First-principles data

formula & system & functional & E$_{vac}$ − E$_{VBM}$ [eV] & observed \\
\hline
InP & (110) surface plane, 6.2 Å thick film & PBEsol & 5.21 & ionisation energy 5.69 eV ((110) face, photothreshold) \\